Calculated properties

AcBiTe [I4/mmm] was studied in DFT-r2SCAN, where its theoretical electronic band gap equals 0.0 eV.

Within DFT-HSE06, Pb$_{2}$SnBrF$_{5}$ [P4mm] is found to have a theoretical electronic band gap of 3.6 eV.

LaNi$_{2}$ [I4$_{1}$/amd] was studied in DFT-PBE, where its theoretical electronic band gap equals 0.0 eV. In the lab, LaNi2 (phase not stated) shows a band gap of 0 eV (a metal, no gap).

Li3PS4 [Cm] was studied in DD-RSH-CAM, where its theoretical electronic band gap equals 4.8 eV.

Ba$_{2}$BiSbO$_{6}$ [C2/m] was studied in DFT-r2SCAN, where its theoretical electronic band gap equals 2.3 eV.

Tl$_{3}$PO$_{4}$ [P$\bar{3}$] was studied in G0W0 with spin-orbit coupling, where its theoretical electronic band gap equals 4.0 eV.

ordered Na$_{0.5}$Li$_{0.5}$I [Pmn2$_{1}$] was studied in DFT-HSE06, where its theoretical electronic band gap equals 4.6 eV.

La$_{3}$Zn [Pm$\bar{3}$m] was studied in r²SCANh, where its theoretical electronic band gap equals 0.0 eV.

Within DFT-HSE06, KLiCuF$_{5}$ [Amm2] is found to have a theoretical electronic band gap of 2.3 eV.

TlClO$_{3}$ [R3m] (spin-paired calculation) was studied in r²SCAN+rVV10, where its theoretical electronic band gap equals 4.8 eV.

KAuSe [Cmcm] was studied in DFT-HSE06, where its theoretical electronic band gap equals 2.8 eV.

Within DFT-HSE06, ZnPtUO6 [P312] is found to have a theoretical electronic band gap of 3.1 eV.

Within DD-r²SCANH with spin-orbit coupling, Rb$_{2}$(NO$_{2}$)Cl [Amm2] is found to have a theoretical electronic band gap of 7.3 eV.

Within DFT-HSE06, Ba$_{3}$HfS$_{5}$ [I4/mcm] is found to have a theoretical electronic band gap of 2.3 eV.

Within DFT-HSE06, SrCO3 [Ama2] is found to have a theoretical electronic band gap of 6.5 eV.

GaICl$_{4}$ [C2] was studied in DFT-HSE06, where its theoretical electronic band gap equals 3.1 eV.

Within DFT-HSE06, Na2MgH4 [I4/mmm] is found to have a theoretical electronic band gap of 4.6 eV.

KNa$_{2}$H$_{3}$ [P$\bar{3}$m1] was studied in DFT-HSE06, where its theoretical electronic band gap equals 4.5 eV.

IrI2Cl [P-1] was studied in DFT-HSE06, where its theoretical electronic band gap equals 2.4 eV.

NaScF$_{4}$ [P4/nbm] was studied in DFT-HSE06, where its theoretical electronic band gap equals 8.5 eV.

Within DFT-r2SCAN, vacancy-ordered double perovskite Rb$_{2}$PtBr$_{6}$ is found to have a theoretical electronic band gap of 1.4 eV.

Tl$_{3}$AsO$_{4}$ [Imm2] was studied in r²SCAN+rVV10, where its theoretical electronic band gap equals 2.6 eV.

Cd(OH)Br [P3m1] was studied in DD-r²SCANH with spin-orbit coupling, where its theoretical electronic band gap equals 3.8 eV.

Within DFT (LDA), Pb2Ta3S6 [R3m] is found to have a theoretical electronic band gap of 0.0 eV.

CsCuCdTe$_{2}$ [I$\bar{4}$m2] was studied in DFT-HSE06, where its theoretical electronic band gap equals 2.1 eV.

LiGe$_{2}$Cl$_{3}$ [P$\bar{3}$m1] was studied in DFT-HSE06, where its theoretical electronic band gap equals 1.2 eV.

Within DFT-HSE06, TlPd$_{2}$Se$_{3}$ [R$\bar{3}$m] is found to have a theoretical electronic band gap of 0.9 eV.

Within GW (G0W0@r²SCAN), BaCdTiSe$_{4}$ [I$\bar{4}$] (start: r²SCAN) is found to have a theoretical electronic band gap of 2.1 eV.

Hg2P2Se6 [C2/m] was studied in DFT-HSE06, where its theoretical electronic band gap equals 0.8 eV.

Ca$_{5}$Cu$_{2}$H$_{14}$ [I4/mmm] was studied in DFT-PBEsol, where its theoretical electronic band gap equals 0.0 eV.

Hf2CH2 [P-3m1] was studied in DFT-r2SCAN, where its theoretical electronic band gap equals 0.0 eV.

Within DFT-r2SCAN, SrY$_{3}$Bi$_{4}$ [Pm$\bar{3}$m] is found to have a theoretical electronic band gap of 0.0 eV.